DFT results

crystal  symmetry  case  functional  mean atomic volume [Å³ per atom]
CdZnSi2O6  Cm, #8  under biaxial strain of +0.75% in the (010) plane  GGA-PBEsol  9.7
In4PAs2Sb  Pmm2  +2.4% biaxial strain in the (001) plane  GFN1-xTB (tight binding)  29.4
Mo2WN3  P-6m2, #187  -1% [0001] uniaxial strain  GGA-PBEsol  9.8
NbWO5  Pmc21  -  GGA-PBEsol  17.4